r²SCAN+rVV10 gives a Br atom (bonded to Ti of the surface; one of 2 alike) of reacted Br2 (split into 2 × Br (on Ti)) on bare TiN (100) substrate (adsorption density 0.86 nm⁻²) (remark: other products may be lower) an interatomic distance of the Br-Ti bond (adsorbate to substrate) of 2.50 Å and a height above the topmost non-hydrogen atom of the adsorbate-free surface of 2.6 Å.
ωB97X-D3(BJ) predicts that the product complex for the gas-phase ligand-exchange reaction Nb(CH3)3Cl2 + BH3 → NbH(CH3)2Cl2 + BH2CH3 (calculated as a singlet) has a Nb-C internuclear distance for the bond broken in going from reactants to products of 3.81 Å, a Mayer bond order of the Nb–C bond broken in the reaction of 0.00, a B-H internuclear distance for the bond broken in going from reactants to products of 1.28 Å, a Mayer bond order of the B–H bond broken in the reaction of 0.60, a Nb-H internuclear distance for the bond formed in going from reactants to products of 1.96 Å and a Nb–H Mayer BO (bond made in the reaction) of 0.33.
BEEF-vdW on rev-vdW-DF2 geometries predicts that an ordered monolayer of the phosphonic acid C12H27O3P (R-PO(OH)2 → RPO3H* + H*, R = dodecyl, H* on a surface anion) on hexagonal La2O3, clean (0001) surface (4.99 × 10¹⁴ molecules/cm², 2 per cell) (remark: this kind of calculation missed its lab check; such changes were mostly too negative; protons moved, so the layer isn't quite the equation's product; includes a rearrangement of the surface) has a WF shift vs. uncoated substrate (flat-band vacuum-level step) of -0.06 eV.
rev-vdW-DF2 predicts that subsurface interstitial S under the W(100) surface (1.2 S atoms/nm², most stable site 2.15 to 4.3 Å deep) (remark: this method missed its lab check on pure metals; a host atom moved far off its site) has a reaction energy for H2S(g) → S(absorbed) + H2(g) (negative if exothermic) of 2.65 eV and a relative energy vs. surface S of 5.84 eV.
r²SCAN+rVV10//rev-vdW-DF2 predicts that the reaction HfBr4(g) + 4 SiH2Cl2(g) → HfSi2(s) + 2 SiBr2(g) + 8 HCl(g) (remark: this method missed its lab check, putting depositions too far uphill) has a ΔE_elec of reaction of 10.50 eV, a reaction free energy at 200 °C with each gas at 1 bar of 7.20 eV, a reaction free energy at 300 °C with each gas at 1 bar of 6.56 eV and a reaction free energy at 400 °C with each gas at 1 bar of 5.92 eV.
RPBE at r²SCAN's lattice predicts that a N–H defect pair (N_P–H_i) in GaP (charge -1, C2v symmetry, local vibrational mode: the highest of 6, an asymmetric Ga-H-Ga stretch) (remark: the cell may be too small) has a harmonic frequency calculated in the 64-atom host supercell with one k-point of 1265 cm^-1.
rev-vdW-DF2 predicts that a parallel WS2 bilayer whose stacking order changes from AbA BcB to AbA CaC as one layer slides over the other (under -2% biaxial strain, stacking listed bottom to top, anions in uppercase) (remark: not checked against measurements; this method probably binds layers somewhat too strongly) has an interlayer E_bind of 22.63 meV/Å^2, a sliding activation barrier E_a of 14.11 meV per unit cell and an area-normalised energy barrier to interlayer sliding of 1.688 meV/Å^2.
ωB97M-V//r²SCAN+rVV10 gives acetic acid adsorbed on bare tetragonal SrTiO3(001), TiO2-ended (coverage 0.83 per nm², reacted: split into C2H3O2 (on Ti) and H (on O), 1 O-H bond opened) (remark: the real surface's reconstruction is left out; other products may be lower) a reactive chemisorption energy, gas-phase reference (negative = exothermic) of -2.39 eV.
r²SCAN ΔSCF on r²SCAN+rVV10 geometries gives a Cl atom (in Cl2HSi; bonded to Si) of reacted SiHCl3 (split into Cl2HSi (on Cu) and Cl (on Cu)) on pristine Cu(100) (adsorption density 0.99 nm⁻²) (remark: its lab check passed, but had no case like this; other products may be lower) a BE(Cl 2p3/2) relative to the Fermi edge with single-line experimental calibration of 199.02 eV.
RPBE//rev-vdW-DF2 predicts that Al(CH3)Cl2 adspecies on the Al termination of Ni2Al3(10-11) (remark: the same calculation in rev-vdW-DF2 missed its lab check) has an adsorption energy, with more negative values meaning stronger binding of -1.61 eV and a ΔE_f [Al(s), CH4(g), HCl(g), H2(g) reference] of -3.03 eV.
r²SCAN gives manganese-doped ZnO, hexagonal BN-like polymorph with planarity enforced, 8.33% cation-site doping (fully relaxed Zn44Mn4O48 supercell, one special quasi-random structure) (remark: not checked against measurements) a lattice parameter a of 3.434 Å and a c lattice parameter of 4.473 Å.
LAK on r²SCAN geometries predicts that an In atom (with a share of the trapped electrons; neighbours O at 2.10, 2.14 and 2.30 Å; nearest metal Zn at 2.93 Å; 1.77 Å from the defect) at an O vacancy (charge 0; the missing O was bonded to 1 In and 3 Zn; nearest metals In at 1.8 Å, Zn at 1.9 Å, Zn at 2.1 Å, Zn at 2.7 Å and Zn at 3.7 Å) in a-In–Ga–Zn–O with cation ratio In:Ga:Zn = 5:1:6 (remark: such values missed their lab check, which had only other elements; a learned potential made the glass; the sign means little, as η is near 1) has a C_Q (e²qQ/h) of ¹¹⁵In of -313 MHz and an asymmetry parameter of the nuclear quadrupole interaction of 0.89.
r²SCAN on HSE06 geometries gives an Al–W defect pair (Al_Hf–W_Hf) in HfZrO4 (Pc) (polar orthorhombic phase, Hf and Zr in alternate (001) planes, charge 0, spin 1/2, about C1 symmetry, nucleus: O with 1 Al at 2.07 Å, 2 Zr at 2.16 to 2.35 Å and 1 W at 2.23 Å, 2.23 Å from the atom with the most spin) a ¹⁷O C_Q of -1.28 MHz and a site spin magnetisation (Voronoi-cell integration) of 0.031 electrons.
HSE06 on r²SCAN+rVV10 geometries predicts that wurtzite AlN with Ca on 16.7% of the cation sites and Sn on 16.7% of the cation sites (stress-free, one quasi-random Al32Ca8Sn8N48 cell, uniform polarization reversal through the layered hexagonal structure) (remark: not checked against measurements) has a transition-state energy for polarization switching, relative to the initial polar state of 253.6 meV per formula unit.
ωB97M-V//ωB97X-D3(BJ) predicts that the gas-phase ligand exchange Cu(P(CH3)3)(acac) + AlCl3 → Cu(P(CH3)3)Cl + Al(acac)Cl2 (acac: acetylacetonate) (remark: not checked against measurements) has a 298 K reaction enthalpy of -184.0 kJ mol⁻¹, a Gibbs free energy of reaction at 100 °C and 1 bar of -176.2 kJ mol⁻¹, a Gibbs free energy of reaction at 200 °C and 1 bar of -174.2 kJ mol⁻¹, a Gibbs free energy of reaction at 300 °C and 1 bar of -172.1 kJ mol⁻¹ and a Gibbs free energy of reaction at 400 °C and 1 bar of -170.1 kJ mol⁻¹.
PBEsol gives the band of the Hf-O stretch of OH bonded to Hf (mixed with the Hf-O stretch of O bonded to Hf and Si; the lower in wavenumber of 2 such; one mode per cell) at the reacting site after the step Hf-O-H* + SiH(NMe2)3 → Hf-O-SiH(NMe2)2* + HNMe2 (earlier: HfCl4 binds at O-H and loses Cl as HCl, then H2O replaces the grafted group's Cl with OH, releasing HCl (three times)) on α-cristobalite SiO2(101) with 4.9 single silanols per nm² (1.6 nm² cell) (remark: not checked against measurements; the product may have lower forms; less sure, as it couples to atoms that were held) an infrared intensity I_⊥ (per cell, field perpendicular to the surface plane) of 28 km/mol.
CCSD(T)//ωB97X-D3(BJ) predicts that the gas-phase ion-pair formation e⁻ + AlMe(dmae) → AlMe⁺ + dmae⁻ + e⁻ (dmae: 2-dimethylaminoethoxo) (remark: not checked against measurements) has a minimum energy thermochemically required for the reaction at 0 K of 10.17 eV.
r²SCAN gives B at an interstitial site (B_i) in Ru2Al3 (I4/mmm) (energetically preferred site, B with 2 Al and 4 Ru neighbors, B2H6 as the B source, H2 released) (remark: not checked against measurements) a solution energy E_sol excluding zero-point energy of 1.14 eV and a ZPE-corrected solution energy of 0.82 eV.
r²SCAN ΔSCF on r²SCAN+rVV10 geometries predicts that a surface O atom (bonded to Ta, and to Al of the adsorbate; 1.2 Å below the adsorbate-free surface's top heavy atom) beside the adsorbed product of the step O-H* + O-AlEt2* → (O)2AlEt* + C2H6 (earlier: AlEt3 monomer binds at O-H and loses Et as C2H6) on amorphous Ta2O5 with 4.7 OH per nm² (coverage 0.79 per nm²) (remark: its lab check passed, but had no case like this; one small patch, and a learned potential made the glass; the surface is metastable, as it has a lower form; the product may have lower forms) has an O 1s core-level binding energy (CLBE, from the surface's pre-adsorption vacuum level, aligned to one measured peak) of 534.66 eV, an O 1s BE shift from the substrate signal of -0.58 eV, an initial-state O 1s chemical shift referenced to the substrate signal of -0.95 eV and a final-state contribution to the O 1s core-level shift relative to the substrate peak of 0.37 eV.
HSE06 predicts that a Sn–Ti defect pair (Sn_Hf–Ti_Hf) in monoclinic HfO2 (P21/c) (charge +1, spin 1/2, about C1 symmetry, nucleus: Sn with 7 O at 2.03 to 2.37 Å, part of the defect, 2.27 Å from the atom with the most spin) has a site spin magnetisation (Voronoi-cell integration) of -0.004 electrons, a l = 0 projected spin population in the atom's PAW sphere of -0.002 electrons, an integrated p spin density inside the atomic PAW sphere of -0.004 electrons and an atomic d spin population ρ_d (PAW sphere) of -0.002 electrons.
G0W0@ωB97X-D3(BJ)//ωB97X-D3(BJ) predicts that gaseous MoCl(OH) (name: chloro(hydroxo)molybdenum) (remark: not checked against measurements) has an ionisation energy of occupied level 7, counted from the highest, degenerate levels grouped of 12.0 eV, an ionisation energy of occupied level 8, counted from the highest, degenerate levels grouped of 12.2 eV, an ionisation energy of occupied level 9, counted from the highest, degenerate levels grouped of 12.6 eV, an ionisation energy of occupied level 10, counted from the highest, degenerate levels grouped of 12.8 eV, an ionisation energy of occupied level 11, counted from the highest, degenerate levels grouped of 12.9 eV and an ionisation energy of occupied level 12, counted from the highest, degenerate levels grouped of 13.4 eV.
r²SCAN on r²SCAN+rVV10 geometries gives 2H-WSe2 (P63/mmc) with Te on 6.25% of the Se sites (2.0×10²¹ cm⁻³) (bulk layered crystal, periodic array of neutral dopants, at the undoped r2SCAN+rVV10 lattice, no spin-orbit coupling) (remark: not checked against measurements) a free-carrier-to-dopant ratio n_free/N_dop (carriers in host bands) of 0.00.
RPBE on r²SCAN geometries gives interstitial Fe in W2N (I41/amd) (remark: not checked against measurements; the host's order may not be its lowest; a lower, disordered structure isn't counted) a Fe defect formation energy (reference: elemental bulk Fe) of 3.82 eV.
transition-state theory with Eckart tunneling on PBE0-D3(BJ)//ωB97X-D3(BJ) gives the gas-phase reaction MoF6 + CH3CH2OH → Mo(CH3CH2O)F5 + HF (remark: the same calculation in ωB97M-V missed its lab check on rates) a log10 k at 100 °C (high-pressure limit, k in cm³ molecule⁻¹ s⁻¹) of -20.5, a log10 k at 200 °C (high-pressure limit, k in cm³ molecule⁻¹ s⁻¹) of -19.3, a log10 k at 300 °C (high-pressure limit, k in cm³ molecule⁻¹ s⁻¹) of -18.5 and a log10 k at 400 °C (high-pressure limit, k in cm³ molecule⁻¹ s⁻¹) of -17.9.